{"formula": "ordered SiNI₀.₅Br₀.₅", "sg": "C2, #5", "xc": "r²SCAN+rVV10", "ρ [g cm⁻³]": 3.99, "energy above the convex hull of competing phases [meV per atom]": 40, "cohesive energy [eV per atom]": 4.70}
{"formula": "In2SeS", "sg": "C2", "xc": "r²SCAN+rVV10", "formation energy per atom [eV per atom]": -0.7}
{"formula": "Pb₃Ca₅", "sg": "P6₃/mcm, #193", "xc": "r²SCAN+rVV10", "net magnetization [μB/atom]": 0.0}
{"formula": "K2NiP2", "sg": "Cmcm", "xc": "DFT-r2SCAN", "electronic dielectric permittivity εel (r2SCAN meta-GGA)": 7.41}
{"formula": "InZr₂C MAX phase", "xc": "r²SCAN+rVV10", "formation energy per atom [eV per atom]": -0.8}
{"formula": "Hg₂GeS₄", "sg": "I4̄, #82", "case": "temperature: 300", "xc": "Boltzmann equation in PET-MAD, on a structure that the potential relaxed and DFT didn't", "average lattice thermal conductivity at 300 K from the Boltzmann transport equation with a machine-learned potential [W/mK]": 0.88, "largest principal value of the lattice thermal conductivity tensor at 300 K (machine learning interatomic potential, phonon BTE) [W/mK]": 0.99, "lowest principal lattice thermal conductivity (LTC) at 300 K from a phonon BTE calculation with a machine learning potential (MLP) [W/mK]": 0.66, "ratio of largest to smallest principal lattice thermal conductivity at 300 K from the phonon Boltzmann equation with a machine-learnt potential": 1.49, "direction-averaged LTC in the isotopically pure limit at 300 K (MLP-based phonon BTE) [W/mK]": 0.89, "average phonon linewidth-to-frequency ratio at 300 K from the Boltzmann transport equation with a machine-learned interatomic potential [%]": 4.3}
{"formula": "SrSbTe₂", "sg": "P4/mmm, #123", "xc": "r²SCAN+rVV10", "minimum plasma frequency over polarization directions [eV]": 6.48}
{"formula": "Bi₂Mg₂Rb", "sg": "I4/mmm, #139", "xc": "r²SCAN+rVV10", "ρ [g cm⁻³]": 5.62, "energy above the convex hull of competing phases [meV per atom]": 33, "cohesive energy [eV per atom]": 2.37, "density of states at the Fermi level [per eV per atom]": 0.57}
{"formula": "SnBa₃S₄", "sg": "R3m, #160", "xc": "DFT-r2SCAN", "atomic volume [Å³ per atom]": 32}
{"formula": "Nb7Pt", "sg": "F4132", "xc": "DFT-r2SCAN", "net magnetization [μB/atom]": 0.0}
{"formula": "ZnNaP", "sg": "P4/nmm, #129", "xc": "r²SCAN, of the electrons alone", "refractive index n": 2.804, "birefringence": 0.456}
{"formula": "SO₃", "sg": "P2₁/c, #14", "xc": "r²SCAN, of the electrons alone", "birefringence": 0.116, "refractive index n": 1.558}
{"formula": "BaN₆", "sg": "R3̄m, #166", "xc": "DFT-HSE06", "theoretical band-gap energy [eV]": 5.1}
{"formula": "AgTe", "sg": "P2₁/c, #14", "lab value": "AgTe (orthorhombic, Pnma): band gap = 0.73 eV", "xc": "DFT-HSE06", "theoretical minimum direct band gap [eV]": 1.22}
{"formula": "Cs2AgGaCl6", "sg": "Fm-3m", "xc": "DFT-HSE06", "theoretical band-gap energy [eV]": 2.3}
{"formula": "LiBiCl4", "sg": "P-1", "xc": "r²SCAN+rVV10", "wavenumber of the lowest optical phonon at the Γ point [cm⁻¹]": 43, "ω_max(Γ) with LO–TO splitting [cm⁻¹]": 306, "mean wavenumber of the polar vibrational modes [cm⁻¹]": 96}
{"formula": "PbGe₂Se₂S", "sg": "Ama2, #40", "xc": "DFT-HSE06", "theoretical band-gap energy [eV]": 0.8}
{"formula": "GaZn₂AgTe₄", "sg": "P4̄2m, #111", "xc": "DD-r²SCANH with spin-orbit coupling", "smallest vertical gap relative to the band gap Eg, both from DD-r2SCANH [eV]": 0.11}
{"formula": "Mo2In9S4", "sg": "P-3m1", "xc": "r²SCAN+rVV10", "current spin polarization (I_maj − I_min)/(I_maj + I_min) [%]": 0.0, "square root of the Fermi-surface average of v_F² [10⁵ m/s]": 10.82, "ωp,min over all directions [eV]": 1.00, "product of bulk resistivity and electron mean free path [10⁻¹⁶ Ω m²]": 16.1, "product of bulk resistivity and mean free path along the most favourable axis [10⁻¹⁶ Ω m²]": 11.0, "ρλ along the worst axis [10⁻¹⁶ Ω m²]": 240.0}
{"formula": "Ru₂SrB₂", "sg": "I4/mmm, #139", "xc": "DFT-r2SCAN", "formation energy per atom [eV per atom]": -0.4}
{"formula": "TiO₅Se", "sg": "Pnma, #62", "xc": "DFT-r2SCAN", "atomic volume [Å³ per atom]": 15}
{"formula": "CdTl₂Te₂", "sg": "Cmc2₁, #36", "xc": "r²SCAN+rVV10", "remark": "without LO-TO splitting", "ω_max(Γ) [cm⁻¹]": 139}
{"formula": "NbTiSbO₆", "sg": "P1̄, #2", "xc": "DFT-r2SCAN", "ρ [g cm⁻³]": 5.37, "energy above the convex hull of competing phases [meV per atom]": 7, "cohesive energy [eV per atom]": 6.05}
{"formula": "NiSrGe₂", "sg": "Cmcm, #63", "xc": "DFT-r2SCAN", "atomic volume [Å³ per atom]": 20}